Simulation summary

[r²SCAN+rVV10] tetragonal SrTiO3(001) (SrO termination), hydroxylated: 3.3 nm⁻² OH bridging two Sr, 3.3 nm⁻² lattice OH, etch step HCl(g) → Cl (on 2 Sr) + H (on 1 OH), with the surface's Sr-O parted (HCl splitting its H-Cl bond, starting over Sr and O), 1.21 nm² supercell (remark: not checked against measurements; the surface is metastable, as it has a lower form): reaction energy relative to the separated reactants = -1.73 eV, reaction energy of the same dissociation from separated reactants to the lowest-energy product found (bonding may differ from the equation) = -2.18 eV
[r²SCAN-D4/SMD//B3LYP-D4] the aqueous reaction CH3C(O)OOH + SiH2(NH2)(SiH3) → CH3COOH + SiH2(NH2)(OSiH3), undissociated molecules at 1 mol/L in pure water, no explicit solvent (remark: checked against only a few measurements): reaction free energy at 25 °C = -515.2 kJ mol⁻¹
[binary-encounter-Bethe (BEB) theory on G0W0 levels//ωB97X-D3(BJ)] gaseous Ti(vinyl)4, name: tetravinyltitanium (remark: not checked against measurements): σ_ion (total, electron impact, 70 eV) = 26.2 Å², σ_ion (total, electron impact, 100 eV) = 25.3 Å², σ_ion (total, electron impact, 200 eV) = 19.8 Å², σ_ion (total, electron impact, 500 eV) = 11.5 Å², σ_ion (total, electron impact, 1000 eV) = 6.95 Å²
[r²SCAN] CoSi2 (space group Fm-3m), Bi on Co's site: Bader charge on Bi = -0.41 e, local magnetic moment on Bi = 0 μB, defect relaxation volume = 24.9 Å^3, shortest Bi-Si interatomic distance = 2.69 Å